Simulation summary

According to r2SCAN meta-GGA, Mn on Ti's site in rhombohedral BaTiO3 in R3m has a d$_{NN}$(Mn–O) at q = +2 of 1.72 angstrom, a Mn dopant offset from the lattice site at q = +2 of 0.13 angstrom, a d$_{NN}$(Mn–O) at q = -2 of 2.11 angstrom and a Mn dopant offset from the lattice site at q = -2 of 0.08 angstrom.
According to HSE06 hybrid DFT, Mn at the Ce position in ceria (cerium(IV) oxide) in Fm$\bar{3}$m, No. 225 has a d$_{NN}$(Mn–O) at q = +3 of 1.59 angstrom, a Mn dopant offset from the lattice site at q = +3 of 0.00 angstrom, a d$_{NN}$(Mn–O) at q = +2 of 1.70 angstrom, a Mn dopant offset from the lattice site at q = +2 of 0.58 angstrom, a d$_{NN}$(Mn–O) at q = +1 of 1.71 angstrom and a Mn dopant offset from the lattice site at q = +1 of 0.00 angstrom.